DFT results

MgCdSeS (Pmm2), -0.75% biaxial strain in the (001) plane
functional: r²SCAN+D4
volume: 20.0 Å³/atom

CaAu3Ga2 (Cmmm)
functional: r²SCAN+SOC
volume: 19.2 Å³/atom